Within DFT (r2SCAN), a neutral missing Co atom in Nb2IrCo3 (P63/mmc) (36-atom cell) is found to have a spin polarization near EF of -7.84 % and a largest single-site spin moment (m_max) of 1.780 μB.
Within DFT (r2SCAN), La2ZnIrO6(010) surface (P21/c) (11.5 Å film) (remark: doubtful: two programs disagree under PBEsol) is found to have a largest single-site spin moment (m_max) of 0.517 μB.
Ta4Pt(100) surface (I4/m) (3.5 Å film) was studied in r2SCAN+D3(BJ)+SOC, where its N(E) within ~0.2 eV of EF equals 0.844 states/eV per atom.
Within DFT-PBEsol, scheelite-type ErVO4(001) surface (8.3 Å film) (remark: doubtful: the run may have ended in a false, metastable or unconverged electronic or spin state) is found to have an electron affinity of 6.3 eV.
Within DFT (LDA), Ga substituting for Mo in TaWMo2Se8 (Imm2) (1 in 4) (remark: doubtful: it includes the strain energy of another functional's geometry) is found to have a substitution energy of 4.0 eV.
Co substituting for Cu (site 2 of 2) in Cu2NiSnO4 (P2/m) (6.25% Co) was studied in hybrid DFT (HSE06), where its unit-cell parameter a equals 5.369 Å, its lattice constant b equals 3.168 Å, its unit-cell parameter c equals 6.058 Å, its doped-site bond distance d_avg, averaged over the 2 nearest neighbours equals 1.845 Å and its change in cell volume per atom equals 0.142 %.
Within vdW-DF-cx, Au (C2/m) is found to have a N(E) within ~0.4 eV of EF of 0.291 states/eV per atom.
Within DFT-PBEsol, Mg5Pd6Sn (P2/m) is found to have a N(E) within ~0.4 eV of EF of 0.379 states/eV per atom.